Computed values

r²SCAN predicts that Be2MgK2Se4 (space group C2/m, monoclinic) has an electron DOS mass m_de of 0.83 mₑ, an effective DOS N_c (T = 300 K) of 1.9e+19 cm⁻³, an energy separation to the next conduction band of 0.12 eV, a hole effective mass m_h* of 0.84 mₑ, a m*_DOS,h of 2.5 mₑ and a valence-band effective DOS at 300 K of 1e+20 cm⁻³.

r2SCAN+rVV10 gives CrFrTe2 (space group R3m, rhombohedral) an electron DOS mass m_de of 6.6 mₑ, an effective DOS N_c (T = 300 K) of 4.2e+20 cm⁻³, a CB1–CB2 separation within the CBM spin channel of 0.17 eV, a hole effective mass m_h* of 0.95 mₑ, a m*_DOS,h of 2.1 mₑ and a valence-band effective DOS at 300 K of 7.7e+19 cm⁻³.

r2SCAN+rVV10 predicts that (NH4)2Cu(PO3F)2·2H2O (space group C2/m) has an electron DOS mass m_de of 18 mₑ, an effective DOS N_c (T = 300 K) of 2e+21 cm⁻³, a CB1–CB2 separation within the CBM spin channel of 2.66 eV, a hole effective mass m_h* of 20 mₑ, a m*_DOS,h of 14 mₑ and a valence-band effective DOS at 300 K of 1.3e+21 cm⁻³.

r²SCAN gives Pb2B5O9I (space group Pnn2) an electron DOS mass m_de of 3.4 mₑ, an effective DOS N_c (T = 300 K) of 1.6e+20 cm⁻³, an energy separation to the next conduction band of 0.00 eV, a hole effective mass m_h* of 1.6 mₑ, a m*_DOS,h of 3.3 mₑ and a valence-band effective DOS at 300 K of 1.5e+20 cm⁻³.

r²SCAN gives USr2BaO6 (space group Pc, monoclinic) an electron DOS mass m_de of 34 mₑ, an effective DOS N_c (T = 300 K) of 4.9e+21 cm⁻³, an energy separation to the next conduction band of 0.00 eV, a hole effective mass m_h* of 4.0 mₑ, a m*_DOS,h of 6.7 mₑ and a valence-band effective DOS at 300 K of 4.3e+20 cm⁻³.

r2SCAN+rVV10 gives AgCu2ZrCl8 (space group P-1) an electron DOS mass m_de of 6.4 mₑ, an effective DOS N_c (T = 300 K) of 4e+20 cm⁻³, a CB1–CB2 separation within the CBM spin channel of 1.83 eV, a hole effective mass m_h* of 11 mₑ, a m*_DOS,h of 9.6 mₑ and a valence-band effective DOS at 300 K of 7.5e+20 cm⁻³.

r²SCAN predicts that PdMgLa2O6 (space group P21/c, monoclinic) has an electron DOS mass m_de of 3.1 mₑ, an effective DOS N_c (T = 300 K) of 1.3e+20 cm⁻³, an energy separation to the next conduction band of 0.00 eV, a hole effective mass m_h* of 3.4 mₑ, a m*_DOS,h of 6.9 mₑ and a valence-band effective DOS at 300 K of 4.5e+20 cm⁻³.

r2SCAN+U gives MoTiSr2O6 (space group C2/m, monoclinic) an electron DOS mass m_de of 0.91 mₑ, an effective DOS N_c (T = 300 K) of 2.2e+19 cm⁻³, a CB1–CB2 separation within the CBM spin channel of 0.53 eV, a hole effective mass m_h* of 4.5 mₑ, a m*_DOS,h of 12 mₑ and a valence-band effective DOS at 300 K of 1.1e+21 cm⁻³.

r2SCAN+rVV10 gives AgLaBaTeS2 (space group Cmcm, orthorhombic) an electron DOS mass m_de of 1.4 mₑ, an effective DOS N_c (T = 300 K) of 3.9e+19 cm⁻³, an energy separation to the next conduction band of 0.20 eV, a hole effective mass m_h* of 0.69 mₑ, a m*_DOS,h of 1.6 mₑ and a valence-band effective DOS at 300 K of 5e+19 cm⁻³.

r²SCAN gives PbLiBrF2 (space group Cmcm, orthorhombic) an electron DOS mass m_de of 1.0 mₑ, an effective DOS N_c (T = 300 K) of 2.7e+19 cm⁻³, an energy separation to the next conduction band of 0.38 eV, a hole effective mass m_h* of 2.1 mₑ, a m*_DOS,h of 4.1 mₑ and a valence-band effective DOS at 300 K of 2.1e+20 cm⁻³.

r2SCAN+rVV10 predicts that C12H20N2O2 (space group P-1, triclinic) has an electron DOS mass m_de of 8.0 mₑ, an effective DOS N_c (T = 300 K) of 5.7e+20 cm⁻³, an energy separation to the next conduction band of 0.08 eV, a hole effective mass m_h* of 3.8 mₑ, a m*_DOS,h of 3.9 mₑ and a valence-band effective DOS at 300 K of 2e+20 cm⁻³.

r2SCAN+rVV10 predicts that VCe2K2S6 (space group C2/m, monoclinic) has an electron DOS mass m_de of 16 mₑ, an effective DOS N_c (T = 300 K) of 1.6e+21 cm⁻³, a CB1–CB2 separation within the CBM spin channel of 0.00 eV, a separation between E_c↑ and E_c↓ of 0.32 eV, a hole effective mass m_h* of 23 mₑ and a m*_DOS,h of 14 mₑ.

r2SCAN+U+rVV10 gives MnNa3K3Cl8 (space group R-3m, rhombohedral) an electron DOS mass m_de of 0.28 mₑ, an effective DOS N_c (T = 300 K) of 3.8e+18 cm⁻³, a CB1–CB2 separation within the CBM spin channel of 1.55 eV, a separation between E_c↑ and E_c↓ of 0.28 eV, a hole effective mass m_h* of 7.5 mₑ and a m*_DOS,h of 9.3 mₑ.

r2SCAN+U predicts that CrK2Cl3F (space group Immm, orthorhombic) has an electron DOS mass m_de of 2.9 mₑ, an effective DOS N_c (T = 300 K) of 1.2e+20 cm⁻³, a CB1–CB2 separation within the CBM spin channel of 1.94 eV, a hole effective mass m_h* of 2.6 mₑ, a m*_DOS,h of 8.7 mₑ and a valence-band effective DOS at 300 K of 6.5e+20 cm⁻³.

r2SCAN+rVV10 predicts that CaCsICl2 (space group P4/mmm, tetragonal) has an electron DOS mass m_de of 1.4 mₑ, an effective DOS N_c (T = 300 K) of 4e+19 cm⁻³, an energy separation to the next conduction band of 0.00 eV, a hole effective mass m_h* of 1.7 mₑ, a m*_DOS,h of 2.8 mₑ and a valence-band effective DOS at 300 K of 1.2e+20 cm⁻³.

r2SCAN+U gives AgMnAs2O7 (space group C2) an electron DOS mass m_de of 2.7 mₑ, an effective DOS N_c (T = 300 K) of 1.1e+20 cm⁻³, a CB1–CB2 separation within the CBM spin channel of 1.74 eV, a hole effective mass m_h* of 2.5 mₑ, a m*_DOS,h of 4.3 mₑ and a valence-band effective DOS at 300 K of 2.3e+20 cm⁻³.

r²SCAN gives OsCa3O6 (space group P21/c, monoclinic) an electron DOS mass m_de of 9.6 mₑ, an effective DOS N_c (T = 300 K) of 7.5e+20 cm⁻³, a CB1–CB2 separation within the CBM spin channel of 0.00 eV, a hole effective mass m_h* of 8.0 mₑ, a m*_DOS,h of 12 mₑ and a valence-band effective DOS at 300 K of 1.1e+21 cm⁻³.

r²SCAN predicts that InAg3F8 (space group P1, triclinic) has an electron DOS mass m_de of 1.3 mₑ, an effective DOS N_c (T = 300 K) of 3.7e+19 cm⁻³, a CB1–CB2 separation within the CBM spin channel of 0.41 eV, a hole effective mass m_h* of 2.0 mₑ, a m*_DOS,h of 3.7 mₑ and a valence-band effective DOS at 300 K of 1.8e+20 cm⁻³.

r2SCAN+rVV10 gives C8H8O6Zn (space group C2/c, monoclinic) an electron DOS mass m_de of 6.7 mₑ, an effective DOS N_c (T = 300 K) of 4.3e+20 cm⁻³, an energy separation to the next conduction band of 0.00 eV, a hole effective mass m_h* of 10 mₑ, a m*_DOS,h of 13 mₑ and a valence-band effective DOS at 300 K of 1.1e+21 cm⁻³.

r2SCAN+rVV10 gives CaMg5(CO3)(PO4)3(OH) (space group P-1) an electron DOS mass m_de of 0.55 mₑ, an effective DOS N_c (T = 300 K) of 1e+19 cm⁻³, an energy separation to the next conduction band of 0.39 eV, a hole effective mass m_h* of 22 mₑ, a m*_DOS,h of 16 mₑ and a valence-band effective DOS at 300 K of 1.6e+21 cm⁻³.

r²SCAN predicts that Sr3RhAmO6 (space group R-3c) has an electron DOS mass m_de of 27 mₑ, an effective DOS N_c (T = 300 K) of 3.5e+21 cm⁻³, a CB1–CB2 separation within the CBM spin channel of 0.86 eV, a m*_DOS,h of 26 mₑ, a valence-band effective DOS at 300 K of 3.2e+21 cm⁻³ and an energy offset ΔE to the next same-spin valence band of 0.00 eV.

r2SCAN+U gives NiBa2Te4O10Cl2 (space group P-1, triclinic) an electron DOS mass m_de of 3.1 mₑ, an effective DOS N_c (T = 300 K) of 1.4e+20 cm⁻³, a CB1–CB2 separation within the CBM spin channel of 0.09 eV, a hole effective mass m_h* of 27 mₑ, a m*_DOS,h of 9.6 mₑ and a valence-band effective DOS at 300 K of 7.5e+20 cm⁻³.

r2SCAN+rVV10 gives Ag3CeBr7 (space group Cm, monoclinic) an electron DOS mass m_de of 36 mₑ, an effective DOS N_c (T = 300 K) of 5.4e+21 cm⁻³, an energy separation to the next conduction band of 0.07 eV, a hole effective mass m_h* of 1.6 mₑ, a m*_DOS,h of 3.4 mₑ and a valence-band effective DOS at 300 K of 1.5e+20 cm⁻³.

r2SCAN+rVV10 predicts that Ba8As5Br (space group I-4) has an electron DOS mass m_de of 0.73 mₑ, an effective DOS N_c (T = 300 K) of 1.6e+19 cm⁻³, an energy separation to the next conduction band of 0.03 eV, a hole effective mass m_h* of 1.0 mₑ, a m*_DOS,h of 1.4 mₑ and a valence-band effective DOS at 300 K of 4e+19 cm⁻³.